First-principles data

## InGaZnO4 quenched into the amorphous state at 3 K ps⁻¹, In atom (bonded to 6 O; 2.77 Å from the defect) at interstitial H (charge -1; as a hydroxyl; nearest metals Zn at 2.2 Å, In at 2.6 Å, Ga at 2.6 Å, In at 2.7 Å and In at 2.8 Å)
r²SCAN results
remark: not checked against measurements; a learned potential made the glass; metals trap two of the electrons, and in HSE06 such forms are almost never as stable as charge +1; includes a lasting rearrangement of the glass; without the cell's charged background, about 0.2 eV higher per unit of positive charge; with the core hole its sign may differ
initial-state In 1s binding energy relative to the average for indium in the defect-free film: -0.33 eV
In 1s binding energy shift in the initial-state approximation, relative to the same atom without the defect: 0.29 eV